DFT results

C38H52N2Te2 (P-1)
functional: vdW-DF-cx
remark: doubtful: it includes the strain energy of another functional's geometry
formation energy: 0.0 eV per atom